DFT results

compound & space group & functional & wavelength of the dip in R(λ) [nm] & reflectivity at the bottom of the spectral dip [%] \\
\hline
NiScZn2 & Cmcm & r2SCAN & 620 & 53 \\